{"compound": "orthorhombic URe₂", "space_group": "Cmcm, #63", "method": "OFR2", "calculated band gap [eV]": 0.00}
{"compound": "W9Nb2", "space_group": "C2/m", "method": "r2SCAN", "calculated band gap [eV]": 0.00}
{"compound": "orthorhombic Sr₂IrPtGa₄", "space_group": "Amm2, #38", "method": "r2SCAN", "calculated band gap [eV]": 0.00}
{"compound": "orthorhombic Sc₃HfCo₄", "space_group": "Pmmm, #47", "system": "↑↓↑↓ spin stacking of (100) planes", "method": "GAM", "calculated band gap [eV]": 0.00}
{"compound": "trigonal SbGaN₂", "space_group": "P3̄m1, #164", "system": "lattice parameters set to AlGaN₂ values", "method": "r2SCAN", "calculated band gap [eV]": 0.00}
{"compound": "trigonal C₆H₁₆ClN", "space_group": "P31c, #159", "system": "external pressure of 0.5 GPa", "method": "CAM-B3LYP", "calculated band gap [eV]": 10.29}
{"compound": "monoclinic CuNCO", "space_group": "P2₁/m, #11", "method": "DD-PBE0", "calculated band gap [eV]": 5.04}
{"compound": "monoclinic Hf₂TiSe₄Te₂", "space_group": "Cm, #8", "method": "PBEsol+DMFT", "calculated band gap [eV]": 0.00}
{"compound": "K2MgC2O6", "space_group": "R-3m", "method": "rSCAN", "calculated band gap [eV]": 4.77}
{"compound": "monoclinic CuAl₆", "space_group": "C2/m, #12", "method": "HSE06", "calculated band gap [eV]": 0.00}
{"compound": "tetragonal SrLaRu₂Ge₂", "space_group": "P4mm, #99", "system": "strained +2.25% in shear between [100] and [001]", "method": "HISS", "calculated band gap [eV]": 0.00}
{"compound": "rhombohedral Mg₂LuTaO₆", "space_group": "R3, #146", "method": "HSE06", "calculated band gap [eV]": 6.20}
{"compound": "trigonal Hf₆CN₂", "space_group": "P3̄1m, #162", "system": "under biaxial strain of -0.5% in the (101̄0) plane", "method": "HSE06", "calculated band gap [eV]": 0.00}
{"compound": "trigonal ordered Zr₀.₅Ti₁.₅BiP", "space_group": "P3m1, #156", "method": "HSE06", "calculated band gap [eV]": 0.00}
{"compound": "orthorhombic PInO₃", "space_group": "Pnma, #62", "method": "PBEsol", "calculated band gap [eV]": 1.85}
{"compound": "WC-type TaN", "system": "strained +4.5% in shear between [11̄00] and [112̄0]", "method": "PBEsol", "calculated band gap [eV]": 0.00, "experiment": "unstrained TaN (ε, hexagonal, P-62m): band gap = 0 eV (a metal, no gap)"}
{"compound": "trigonal LaBiGeN₂O₂", "space_group": "P3m1, #156", "system": "lattice parameters set to LaLuGeN₂O₂ values", "method": "r2SCAN", "calculated band gap [eV]": 1.32}
{"compound": "monoclinic K₄InBrCl₄", "space_group": "Cm, #8", "method": "HSE06", "calculated band gap [eV]": 4.04}
{"compound": "orthorhombic Nb₃CAs", "space_group": "Cmcm, #63", "system": "lattice parameters set to V₃CAs values", "method": "LDA", "calculated band gap [eV]": 0.00}
{"compound": "monoclinic Na₃Mn₂BiO₆", "space_group": "C2/m, #12", "method": "HSE06", "calculated band gap [eV]": 2.32}
{"compound": "tetragonal Sr₄CaCd", "space_group": "P4/mmm, #123", "method": "HSE06", "calculated band gap [eV]": 0.00}
{"compound": "CH4P2Se", "space_group": "P21212", "system": "at 0.5 GPa", "method": "LDA", "calculated band gap [eV]": 0.30}
{"compound": "orthorhombic ordered PbS₀.₂₅Se₀.₅Te₀.₂₅", "space_group": "Fmmm, #69", "method": "MN12-SX", "calculated band gap [eV]": 0.94}
{"compound": "tetragonal RbGaHf₂O₆", "space_group": "P4/mmm, #123", "system": "under biaxial strain of +4.5% in the (110) plane", "method": "PBEsol", "calculated band gap [eV]": 1.37}